First-principles data

We ran LDA on tetragonal AlIrTa (#107) and found that its mean density of states in a window of roughly ±0.2 eV centred on EF is 0.606 states/eV per atom and its average vF is 4.152 10⁵ m/s.
We ran r²SCAN on rhombohedral HfAl2ZnO6 (#146) and found that its static εr is 14.8.
We ran HSE on trigonal Cd2ZnSSe2 (#156) (remark: doubtful) and found that its computed bandgap energy is 0.35 eV.
When monoclinic LaRbKAsSe4 (#10) is calculated with r²SCAN, the frequency of the lowest Γ-point optical mode (negative values denote imaginary frequencies) is -125.7 1/cm, the one-third of the trace of the high-frequency dielectric tensor is 7.135 and the long-wavelength index of refraction (isotropic average) is 2.671.
We ran B3LYP on Mg2Si (Fm-3m) and found that its computed bandgap energy is 1.29 eV. In experiments on Mg2Si (Fm-3m), the band gap is 0.77 eV (cubic).
We ran r²SCAN on monoclinic Ag2CO3 (#11) (+1.5% equibiaxial strain in (010)) and found that its maximum first-shell bond length around oxygen is 1.299 Å and its lattice strain perpendicular to the (010) planes is -1.241 %.
When tetragonal ZnPtSr2N (#123) (in the unit cell of Sr2NiZnN) is calculated with GGA-PBEsol, the basal-plane resistivity due to electron-phonon scattering at room temperature is 33.00 uOhm cm, the 300 K lattice-scattering resistivity along c is 12.15 uOhm cm, the total EPC strength λ is 0.536 and the conduction-electron mean free path at room temperature is 5.996 nm.
We ran r²SCAN+D3(BJ) on PdSe2Br6 (P-1) (at 4 GPa) and found that its maximum first-shell bond length around palladium is 2.450 Å and its volume change is -16.76 %.
When hexagonal SnMo4PN2 (#187) is calculated with GGA-PBEsol (remark: without LO-TO splitting), the top zone-centre optical mode is 620 1/cm.
We ran GGA-PBEsol on chalcopyrite AlAgTe2 (ε_[110] = -1.6%, uniaxial) and found that its E(ε) − E(0) is 1.196 meV atom⁻¹ and its σ (uniaxial, tension positive) is -0.798 GPa.
We ran rVV10 on trigonal PtHf2S6 (#164) (uniaxial [11-20] strain of +2%, laterally clamped) (remark: without LO-TO splitting) and found that its top zone-centre optical mode is 317 1/cm.
When NiAuIn4 (P4/mmm) is calculated with GGA-PBEsol, the bulk resistivity × MFP, c direction is 11.74 10⁻¹⁶ Ω m².
We ran GGA-PBEsol on orthorhombic CrNb5 (#65) (-2.4% equibiaxial strain in (010)) and found that its frequency of the lowest Γ-point optical mode (negative values denote imaginary frequencies) is 120.2 1/cm.
We ran r²SCAN on CsIS3 (R3m) and found that its cell volume per atom is 33.6 Å3/atom.
We ran r²SCAN on tetragonal Cu6AgPt (#123) and found that its basal-plane resistivity due to electron-phonon scattering at room temperature is 3.030 uOhm cm, its 300 K lattice-scattering resistivity along c is 3.062 uOhm cm, its total EPC strength λ is 0.105 and its conduction-electron mean free path at room temperature is 40.12 nm.
When trigonal PtWHfS6 (#156) is calculated with rVV10 (remark: without LO-TO splitting), the top zone-centre optical mode is 337 1/cm.
We ran r²SCAN on In2AlAs3 (P3m1) (remark: without LO-TO splitting) and found that its top zone-centre optical mode is 356 1/cm.
When rhombohedral GeSi8C (#160) (under biaxial strain of +1.5% in the (10-10) plane, other dimensions fixed) is calculated with HSE12s, the E(ε) − E(0) is 6.628 meV atom⁻¹ and the avg. in-plane stress (+ = tension) is 3.769 GPa.
We ran LDA on hexagonal Al3AgY3Si2 (#189) (remark: doubtful) and found that its mean density of states in a window of roughly ±0.2 eV centred on EF is 0.493 states/eV per atom.
When rhombohedral AuK4RbAs2 (#166) is calculated with GGA-PBEsol (remark: doubtful), the orientationally averaged effective hole mass (harmonic average) is 0.820 mₑ.
We ran GGA-PBEsol on rhombohedral BiIn2Au2Sb (#160) and found that its K0 is 74 GPa.
We ran r²SCAN on rhombohedral Zn2PdBa (#166) (+2.4% equibiaxial strain in (0001)) and found that its frequency of the lowest Γ-point optical mode (negative values denote imaginary frequencies) is 48.55 1/cm.
When tetragonal GaBaN (#129) is calculated with vdW-DF3-opt2, the cell volume per atom is 21.7 Å3/atom.
When monoclinic Sn2AgCuN2O2 (#6) is calculated with r²SCAN, the cell volume per atom is 17.0 Å3/atom.